At the VASP (PBEsol with hybrid band edges) level, CuBr containing 10^16 Li atoms/cm³, grown at 100 °C and anion richness 1 (0 = anion-poor, 1 = anion-rich) (remark: a lower limit) shows a base-10 logarithm of the equilibrium solubility in cm⁻³ of 21.50.
At the HSE (33% exact exchange) defect and phase energies in mass action level, Li-doped (10^16.12 cm⁻³) ZnTe alloyed with 15% ZnSe and grown at 720 °C with an anion share of 0.9 shows a base-10 logarithm of the equilibrium solubility in cm⁻³ of 19.69 and a supersaturation (μ − μ_sat) of -0.974 eV.
At the HSE (33% exact exchange) defect and phase energies in mass action level, ZnTe, doped with 10^19.2 cm⁻³ Cu, grown at 850 °C with anion share 1 shows a base-10 logarithm of the equilibrium solubility in cm⁻³ of 20.28 and a supersaturation (μ − μ_sat) of -0.482 eV.
According to HSE (33% exact exchange) defect and phase energies with PBEsol corrections in mass action, GaAs containing 10^17 Zn atoms/cm³, grown at 800 °C and anion richness 0 (0 = anion-poor, 1 = anion-rich) has a base-10 logarithm of the equilibrium solubility in cm⁻³ of 19.06 and a supersaturation (μ − μ_sat) of -0.821 eV.
At the DFT code (r2SCAN) level, CuGaSe₂ grown at 950 °C with copper share 0.8 and anion share 1, incorporating 40% CuGaS₂ and 10^17.5 beryllium dopant atoms per cm³ shows a base-10 logarithm of the equilibrium solubility in cm⁻³ of 21.01.
At the DFT code (r2SCAN) level, 10^20.45 cm⁻³ Mg-doped CuGaO₂ from growth at 1100 °C, Cu share 1 and anion share 0.66 (remark: a lower limit) shows a base-10 logarithm of the equilibrium solubility in cm⁻³ of 21.50.
According to HSE (33% exact exchange) defect energies with mass action, 10^19 cm⁻³ Mg-doped CuGaSe₂ from growth at 950 °C, Cu share 0.27 and anion share 1 (remark: a lower limit) has a base-10 logarithm of the equilibrium solubility in cm⁻³ of 21.50.
According to VASP (PBEsol with hybrid band edges), 10^18 cm⁻³ Mg-doped CuInSe₂ from growth at 950 °C, Cu share 1 and anion share 1 (remark: a lower limit) has a base-10 logarithm of the equilibrium solubility in cm⁻³ of 21.50.
According to HSE (33% exact exchange) defect and phase energies in mass action, ZnTe doped with arsenic (10^18.62 cm⁻³) and aluminum (10^18.5 cm⁻³) at a growth temperature of 1000 °C and an anion share of 0.66 has a base-10 logarithm of the equilibrium solubility in cm⁻³ of 19.24 and a supersaturation (μ − μ_sat) of -0.383 eV.
According to HSE (33% exact exchange) defect energies in mass action, GaAs alloyed with 30% AlAs, co-doped with 10^19.8 cm⁻³ Be and 10^19.45 cm⁻³ Te and grown at 900 °C with an anion share of 0.64 has a base-10 logarithm of the equilibrium solubility in cm⁻³ of 19.98 and a supersaturation (μ − μ_sat) of -0.115 eV.
At the HSE (33% exact exchange) defect and phase energies with PBEsol corrections in mass action level, GaAs grown in a hydrogen ambient (10^−1 bar, 850 °C, anion share 0.5) with Zn at a doping level of 10^19 cm⁻³ and given a post-growth anneal at 450 °C shows a base-10 logarithm of the equilibrium solubility in cm⁻³ of 20.01 and a supersaturation (μ − μ_sat) of -0.472 eV.
According to HSE06 defect and phase energies in mass action, GaSe, doped with 10^18 cm⁻³ Cd, grown at 900 °C with anion share 0.75 has a base-10 logarithm of the equilibrium solubility in cm⁻³ of 17.79 and a supersaturation (μ − μ_sat) of 0.0841 eV.
According to our DFT code (r2SCAN), Be-doped (10^19.62 cm⁻³) GaSb alloyed with 46% GaAs and grown at 700 °C with an anion share of 0.7 has a base-10 logarithm of the equilibrium solubility in cm⁻³ of 20.51 and a supersaturation (μ − μ_sat) of -0.456 eV.
At the HSE (33% exact exchange) defect and phase energies in mass action level, GaP grown in a hydrogen ambient (10^−2 bar, 1000 °C, anion share 0.6) with Zn at a doping level of 10^18.5 cm⁻³ and given a post-growth anneal at 500 °C shows a base-10 logarithm of the equilibrium solubility in cm⁻³ of 19.65 and a supersaturation (μ − μ_sat) of -0.541 eV.
At the VASP (PBEsol with hybrid band edges) level, CuAlS2, doped with 10^18.5 cm⁻³ Zn, grown at 650 °C with anion share 1 and copper share 0.75 shows a base-10 logarithm of the equilibrium solubility in cm⁻³ of 20.46 and a supersaturation (μ − μ_sat) of -0.441 eV.
At the HSE (33% exact exchange) defect and phase energies in mass action level, GaP doped with beryllium (10^19.8 cm⁻³) and tellurium (10^19.7 cm⁻³) at a growth temperature of 1000 °C and an anion share of 0.35 shows a base-10 logarithm of the equilibrium solubility in cm⁻³ of 19.96 and a supersaturation (μ − μ_sat) of -0.0882 eV.